CoSi (cobalt monosilicide) in Pmmn, no. 59
functional: PBE
lowest zone-centre optic mode frequency (negative when imaginary): 173.1 1/cm

BaSrSi4 in P-3m1, no. 164
functional: r²SCAN+rVV10
volume: 24.2 A^3/atom